We ran DFT-HSE06 on RhNi2Mg3 (space group P4/mmm) and found that its density of states within about 0.2 eV of the Fermi level is 0.241 states/eV per atom.
When Y2SiGe3 (space group C2221) is calculated with DFT-PBEsol, the density of states within about 0.4 eV of the Fermi level is 0.361 states/eV per atom, the highest zone-centre vibration of the computed cell is 341.2 cm⁻¹ and the energy of mixing from YSi2 and YGe2 in the I41/amd structure is 14.40 meV/atom.
We ran DFT-PBEsol on Al1 Au1 Te2 (space group R-3m) (remark: without LO-TO splitting) and found that its highest zone-center phonon is 305 cm-1.
We ran DFT-r2SCAN on Pb7SnS8 (space group Fm-3m) and found that its lattice constant a is 11.91 Å, its density is 7.175 g/cm³ and its mean distance to the nearest neighbour is 2.966 Å.
When ordered Mg0.75Zn1.25Ge (space group P-43m) is calculated with r²SCAN-L, the formation energy is -0.08 eV/atom.
When V2Os3 (space group I4/mmm) is calculated with DFT-PBEsol, the bulk modulus is 306 GPa.
When In1 S1 Sc1 Se1 (space group R3m) is calculated with DFT-PBEsol, the elastic constant C44 is 18.95 GPa, the Poisson's ratio (Hill average) is 0.267, the longitudinal speed of sound in a polycrystal is 3.986 km/s, the transverse speed of sound in a polycrystal is 2.248 km/s and the elastic Debye temperature is 261.8 K.
When full-Heusler TiFe2Ge (space group Fm-3m) is calculated with DFT-HSE06, the volume is 11.6 Å³/atom.
When Hf2S4Br3Cl (space group P1) is calculated with r²SCAN+D3(BJ), the formation energy is -1.53 eV/atom.
When V3Nb (space group P4/mmm) is calculated with DFT-PBEsol, the bulk modulus is 187 GPa.
When Al1 B8 Ta1 Ti2 (space group P6/mmm) is calculated with DFT-PBEsol, the formation energy is -0.75 eV/atom.
We ran DFT-r2SCAN on Ag2 Li1 Lu1 P2 (space group P-3m1) and found that its volume is 17.1 Å³/atom.
When In1 Lu1 Sc1 Zn1 (space group I4/mmm) (+3% biaxial strain parallel to (110)) is calculated with DFT-r2SCAN, the lattice constant a is 4.917 Å, the lattice constant c is 14.61 Å, the density is 7.539 g/cm³, the mean distance to the nearest neighbour is 3.009 Å, the shortest distance from In to its first shell of neighbours is 3.137 Å and the longest distance from In to its first shell of neighbours is 3.652 Å.
We ran DFT-r2SCAN on In2 Sc3 Te6 Tl1 (space group C2/m) and found that its density is 5.917 g/cm³, its mean distance to the nearest neighbour is 3.057 Å, its lattice constant a is 7.348 Å, its lattice constant b is 12.73 Å, its lattice constant c is 8.375 Å and its β of the conventional cell is 107.0 °.
When Au1 Ga3 Mg2 (space group Pmm2) is calculated with WC (remark: doubtful: it includes the strain energy of another functional's geometry), the formation energy is -0.26 eV/atom.
We ran DFT-r2SCAN on Ga4 S1 Se2 Te3 (space group P1) and found that its hole mass (harmonic mean over directions) is 0.822 m_e, its highest zone-centre vibration of the computed cell is 304.8 cm⁻¹ and its energy of mixing from Ga2SeTe2 and Ga2SeS2 in the Imm2 structure is 19.38 meV/atom.
We ran DFT-PBEsol on Hg3 Mg2 Se3 Te3 Zn1 (space group Cm) and found that its formation energy is -0.50 eV/atom.
When ordered Hf0.5Zr0.5Cu (space group P4mm) is calculated with DFT-HSE06, the volume is 17.3 Å³/atom.
We ran PBEsol+D3(BJ) on NaBO2 (space group I-42d) and found that its theoretical band gap is 6.22 eV.
We ran MACE-MPA-0 (machine-learned potential) on O8 Si2 Ta1 Y1 (space group I-4m2) and found that its lowest optical phonon at the zone centre (negative if imaginary) is 133.4 cm⁻¹.
We ran DFT-r2SCAN on Ga2 Se1 Te2 (space group Imm2) (+3% biaxial strain parallel to (001)) and found that its lowest optical phonon at the zone centre (negative if imaginary) is 50.16 cm⁻¹, its mean electronic relative permittivity is 8.188 and its long-wavelength refractive index (mean over directions) is 2.861.
We ran SevenNet-0+D3(BJ) (machine-learned potential) on Cl2 La2 O3 Pb2 S1 (space group Pm) and found that its elastic Debye temperature is 192.7 K.
We ran r²SCAN+D4+SOC on KAgF2 (space group R-3m) and found that its volume is 20.6 Å³/atom.
When Mg1 Se2 Te2 Zn3 (space group P3m1) (-2.4% biaxial strain parallel to (0001)) is calculated with SevenNet-0 (machine-learned potential), the volume is 26.8 Å³/atom.